First-principles data

[PBEsol] (Li, Ta)-codoped AlN in the rocksalt structure (4.17% and 4.17% of cation sites, respectively), zero stress, one Al44Li2Ta2N48 special quasirandom structure (SQS) (remark: the same calculation in r2SCAN+rVV10 missed its lab check): relative energy (wurtzite phase = 0) = 151.8 meV per formula unit